Simulation summary

a-Al2O3 (7.2 OH/nm²), MoOCl4 adsorbed on a full inhibitor layer of (dimethylamino)trimethylsilane (bound by SiMe3(NMe2) + H* → SiC3H9* + C2H7N; 2.7 per nm²), less one molecule per cell,, 1.11 nm² surface unit cell
functional: rev-vdW-DF2//r²SCAN+rVV10
remark: not checked against measurements; one patch of a glass that a learned potential made; the slab has a lower form
molecular adsorption energy (negative if bound): -0.74 eV

Ir(111) with a terrace F coverage of 1.0 nm⁻², etch step *IrF2 + *F → IrF3(g) (the Ir is an adatom, and takes F from the terrace), surface unit cell of 1.02 nm²
functional: RPBE//r²SCAN+rVV10
remark: not checked against measurements; a higher saddle may lie on the way; the saddle may be that of another motion
activation barrier: 0.19 eV
reverse barrier (from the adsorbed products): 0.27 eV

[RuO(HO2)2(O2)(H2O)]⁰(aq), trigonal bipyramidal, triplet, ligand bound by 3 O, protonated at O ×2; ligand, in any protonation state: peroxide
functional: ωB97M-V/SMD//B3LYP-D4 with no outer waters
remark: a ligand is largely a radical, so the oxidation state is only formal
lowest Wiberg bond order from Ru to the ligand's O: 0.47
highest Wiberg bond order from Ru to the ligand's O: 0.73
Wiberg bond order from Ru to oxo: 1.64
Wiberg bond order from Ru to water: 0.26

amorphous Si3N4, reaction Si-N + NH3 → Si-NH2 + H-N of one molecule with one Si-N bond, at one 1.8 Å bond picked for a low transition state, with the attacked Si bonded to 4 N, and the leaving N to 3 Si at angles of 114° and 115° to the bond
functional: r²SCAN+rVV10
remark: a learned potential made the glass; other bonds change too; the attacked bond doesn't fully break
zero-point correction to the transition-state energy (relative to the free gas and the empty glass): 0.04 eV
zero-point correction to the reaction energy (from the free gas and the empty glass): 0.15 eV